Compound; Symmetry; System; Functional; Remark; Shortest Pd–P bond length, q = +2 [Å]
zincblende gallium(III) phosphide; F4̄3m; interstitial palladium atom; DD-RSH-CAM; this charge state isn't settled; 2.35